{"compound": "Sc4Cr2Al3C3", "space_group": "C2/c", "method": "r2SCAN", "mean Sc Bader volume [Å3]": 10.5, "mean Cr Bader volume [Å3]": 11.8, "mean Al Bader volume [Å3]": 23.4, "mean C Bader volume [Å3]": 13.7}
{"compound": "CoPSe", "space_group": "Pca2_1", "method": "r2SCAN", "hole effective mass along the b axis [mₑ]": 0.51, "m*h,a [mₑ]": 0.51, "hole effective mass along the c axis [mₑ]": 0.65}